First-principles data

| Compound | Symmetry | System | experiment | Method | Remark | Result |
|---|---|---|---|---|---|---|
| monoclinic Sb2SSeTe | #12 | two-dimensional crystal, thickness of 2 layers | - | rVV10 | - | valence band maximum below the vacuum level 5.16 eV |
| tetragonal Cr2B | - | - | - | HSE06 hybrid DFT | doubtful: it includes the strain energy of another functional's geometry | formation energy per atom 0.32 eV per atom |
| rhombohedral yttrium scandium phosphide Y5Sc3P8 | #166 | - | - | DFT-LDA | doubtful: it includes the strain energy of another functional's geometry | formation energy per atom -1.65 eV per atom |
| triclinic K2FeCuC6N6 | #2 | - | - | rev-vdW-DF2+U | - | highest spin magnetic moment among all atomic sites 0.717 μ_B |
| monoclinic ordered In0.5Ga0.5Se | #12 | two-dimensional crystal, number of layers: 1 | - | SCAN+rVV10 | - | electron affinity χ 4.08 eV |
| yttrium manganese palladium silicide YMnPdSi2 | - | film with its surfaces parallel to the (100) planes, around 8 angstroms thick, outermost manganese swapped out for copper | - | r2SCAN meta-GGA | - | density of states within about 0.2 eV of the Fermi energy 0.450 states/eV per atom; electron spin polarization in an energy window around EF 2.64 %; highest spin magnetic moment among all atomic sites 3.564 μ_B |
| tetragonal K2TaBr4I2 | #139 | - | - | PET-MAD-S 1.6 (machine-learned potential) | - | mean atomic volume 34.9 Å³/atom |
| tetragonal Zr4PtGa intermetallic | #97 | (100) surface, 6.7 Å thick film | - | HSE06 hybrid DFT | - | theoretical VBM–CBM gap 0.00 eV |
| Zr4S7Se | - | Cl substituting for S (site 3 of 3) in a sheet, 1 in 21 | - | HSE06 hybrid DFT | - | theoretical largest spacing between adjacent energy levels near the Fermi level 1.788 eV; theoretical HOMO-LUMO energy gap ΔEHL 0.000 eV |
| tetragonal La2YPt2 intermetallic | #127 | neutral Y vacancy, supercell size: 30 atoms, reference: pure elements | - | r2SCAN meta-GGA | - | defect formation energy 1.09 eV |
| W2AlGe3 | Amm2 | - | - | DFT (PBEsol) | - | density of states within about 0.4 eV of the Fermi energy 0.329 states/eV per atom; Hill shear modulus 139.7 GPa; Young's modulus (Voigt–Reuss–Hill average) 336.4 GPa; highest Γ-point phonon frequency of the simulation cell 360.0 cm-1; mixing energy relative to WGe2 and WAl2 in the I4/mmm structure -73.44 meV atom⁻¹; Poisson's ratio from the Hill-averaged bulk and shear moduli 0.204 |
| tetragonal Hf5NbIn2 intermetallic | #139 | (100) surface, 6.5 Å thick film | - | r2SCAN meta-GGA | - | surface energy σ 1.72 J m-2 |
| monoclinic AgP2VS6 | #13 | two-dimensional crystal, number of layers: 1 | - | HSE06+D3(BJ) | not the ground state | valence band maximum below the vacuum level 6.72 eV |
| Sc2Se | P-3m1 | neutral Sc interstitial, 27-atom cell | - | r²SCAN+SOC | doubtful: a label or description may not fit the structure that was computed | density of states within about 0.4 eV of the Fermi energy 0.928 states/eV per atom |
| brannerite UTi2O6 | - | Sc at the Ti position, sublattice concentration 1/8 | - | DFT (PBEsol) | doubtful | density of states within about 0.4 eV of the Fermi energy 0.743 states/eV per atom; electron spin polarization in an energy window around EF 77.42 % |
| cubic Te(311) | #221 | 10.5 Å thick film | Te (P3121): work function 5 eV (photoelectric) | r2SCAN meta-GGA | - | workfunction 4.92 eV |
| tetragonal Ca2PtPd3Al4 intermetallic | #115 | neutral Pt vacancy, supercell size: 40 atoms, reference: pure elements | - | HSE06 hybrid DFT | doubtful: it includes the strain energy of another functional's geometry | defect formation energy 2.30 eV |
| Ba2IrPdIn4 | Amm2 | (010) surface, 11.3 Å film | - | SCAN+rVV10 | - | density of states within about 0.2 eV of the Fermi energy 0.580 states/eV per atom |
| SnSiBi2Te6 | P31m | - | - | r²SCAN+rVV10 | - | mean atomic volume 34.9 Å³/atom |
| monoclinic InGa3AsSb3 | #8 | - | - | HSE06 hybrid DFT | doubtful: it includes the strain energy of another functional's geometry | formation energy per atom 0.02 eV per atom |
| tetragonal yttrium iron carbide YFeC | #131 | neutral Y vacancy, supercell size: 24 atoms, reference: pure elements | - | HSE06 hybrid DFT | doubtful: it includes the strain energy of another functional's geometry | defect formation energy 6.30 eV |
| tetragonal MnFe2Al intermetallic | #139 | Ir at the Fe position, sublattice concentration 1/16 | - | r2SCAN meta-GGA | doubtful: the moment doesn't fit the electron count, so bands are partly filled on this k-mesh | total magnetic moment per cell 13.36 μ_B; highest spin magnetic moment among all atomic sites 3.133 μ_B |
| hexagonal GeSi5 | #187 | neutral Si vacancy (site 4 of 5), in the germanium-rich limit, using a cell of 48 atoms | - | mBEEF | doubtful: it includes the strain energy of another functional's geometry | defect formation energy 3.14 eV |
| orthorhombic yttrium lutetium oxide YLuO3 | #62 | - | - | MACE-MPA-0 (machine-learned potential) | - | mean atomic volume 13.6 Å³/atom |
| orthorhombic hafnium niobium titanium oxide HfNbTi2O8 | #71 | neutral O vacancy (next to 1 Nb and 2 Ti), supercell of 36 atoms | - | DFT (PBEsol) | - | density of states within about 0.4 eV of the Fermi energy 0.434 states/eV per atom; electron spin polarization in an energy window around EF 10.15 %; total magnetic moment per cell 0.997 μ_B; highest spin magnetic moment among all atomic sites 0.100 μ_B |
| cubic CsRbCdNiF6 | #216 | - | - | MACE-MPA-0 (machine-learned potential) | not the ground state | polycrystalline shear wave velocity 2.487 km/s; Debye temperature from elastic constants 322.0 K |
| cubic barium strontium tin oxide Ba4SrSn3O12 | #229 | neutral H interstitial, supercell of 40 atoms | - | HSE06 hybrid DFT | doubtful: a missing or small moment may come from starting with too little spin, or none | density of states within about 0.4 eV of the Fermi energy 0.618 states/eV per atom |
| cubic MnFe15 intermetallic | #221 | neutral Fe vacancy (site 1 of 4), supercell of 32 atoms | - | r2SCAN meta-GGA | - | mean radial displacement of the defect's first coordination shell (positive outward) -0.130 Å; maximum change in position of a host atom 0.130 Å |
| orthorhombic NdRu2CP | #63 | - | - | DFT (PBEsol) | - | calculated density 8.819 g cm⁻³; mean nearest-neighbour distance 2.135 Å; a 3.832 Å; b-axis length 10.89 Å; c lattice constant 7.029 Å; average bond length from Nd to its 4 closest atoms 2.648 Å |
| monoclinic yttrium niobium oxide YNbO4(010) | #13 | 10.8 Å thick film | - | MACE-MPA-0 (machine-learned potential) | - | surface energy σ 1.09 J m-2 |
| hexagonal ordered Si0.5Sn0.5(11-20) | #186 | H-capped slab of thickness 8.4 Å | - | HSE06 hybrid DFT | - | theoretical VBM–CBM gap 2.12 eV |
| trigonal Ta3W2Mo4 intermetallic | #164 | Mn at the Ta position (14-fold site), sublattice concentration 1/12 | - | r2SCAN meta-GGA | - | density of states within about 0.4 eV of the Fermi energy 0.458 states/eV per atom |